compound; symmetry; experiment; functional; heat of formation [eV per atom]
Nb5GaSn2; I4/mcm; -; r2SCAN; -0.31
CaGa4; I4/mmm; -; r2SCAN; -0.42
orthorhombic arsenic pentoxide; -; formation enthalpy = -221.1 kcal/mol (298 K); r2SCAN+rVV10; -1.26
BrCdF; P4/nmm; -; r2SCAN+rVV10; -1.74
mercury(II) molybdate; P2/c; -; r2SCAN+D4; -1.57
cesium metaarsenite; P-4; -; r2SCAN; -1.58
Ag16O5; P-42m; -; r2SCAN; -0.08
SnB4O7; Pmn21; -; r2SCAN+rVV10; -2.42
Cu3I2LuSe2; R3m; -; HSE06; -0.87
RbTlTeO3; P21/c; -; r2SCAN+rVV10; -1.33
beryllium telluride; P4/nmm; -; HSE06+D3; -0.30
calcium imide; R3m; -; r2SCAN; -0.89
Au2KLi3; P4/nmm; -; r2SCAN; -0.35
O6Y2; R-3c; -; r2SCAN+rVV10; -2.33
AuLiSn; P63/mmc; -; r2SCAN; -0.42
NbOCl3·H2O; P21/m; -; r2SCAN; -1.62